First-principles data

Q: What does DFT (r2SCAN) give for Ti<sub>3</sub>AuGa<sub>2</sub>C<sub>2</sub> [P6<sub>3</sub>/mmc, #194]?
A: The density is 7.67 g/cm³, the energy above competing phases is 59 meV/atom, the cohesive energy is 5.48 eV/atom and the states at Fermi level is 0.34 per eV per atom.